Formula & Symmetry & Theory & Remark & Result & lab value \\
\hline
GaLiO₂ & Pmc2₁, #26 & DFT-HSE06 & - & calculated least direct gap 4.94 eV; density 4.23 g/cm³; energy above competing phases 8 meV/atom & GaLiO2 (orthorhombic, Pna21): band gap 5.6 eV; GaLiO2 (orthorhombic, class 2mm, Pna21): density 4.19 g/cm³ \\
YBi2O4Cl & P4/mmm & r2SCAN+rVV10 & - & calculated least direct gap 2.07 eV & - \\
Na₂O₉Te₄ & P1̄, #2 & DFT-HSE06 & - & calculated least direct gap 4.39 eV & - \\
K2PdSe2 & Immm & DFT-HSE06 & - & calculated least direct gap 2.34 eV & - \\
elpasolite-type F₆GaH₈N₂Na & - & DFT-HSE06 & - & calculated least direct gap 8.44 eV & - \\
CsNb₂NdO₇ & P4/mmm, #123 & DFT-HSE06 & 4f levels left out & calculated least direct gap 3.33 eV & - \\
GaO₆TeY & P312, #149 & DFT-HSE06 & - & calculated least direct gap 5.60 eV; density 5.78 g/cm³ & - \\
SrMn2Sb2 & P-3m1 & DFT-HSE06 & - & calculated least direct gap 1.99 eV & - \\
ILiNa₄O₆ & C2/m, #12 & DFT-r2SCAN & - & calculated least direct gap 3.25 eV & - \\
Hf₂N₂Se & P6₃/mmc, #194 & DFT-HSE06 & - & calculated least direct gap 2.83 eV & - \\
CdS & P3m1, #156 & HSE06+D3 & - & calculated least direct gap 2.07 eV; density 5.01 g/cm³ & CdS (greenockite, hexagonal, P63mc): density 4.82 g/cm³; CdS (wurtzite, P63mc): band gap 2.42 eV (at Γ) \\
CsSbO(OH)4 & P-1 & DFT-HSE06 & - & calculated least direct gap 5.49 eV; calculated band gap with spin-orbit coupling 5.44 eV; density 3.95 g/cm³; energy above competing phases -30 meV/atom & - \\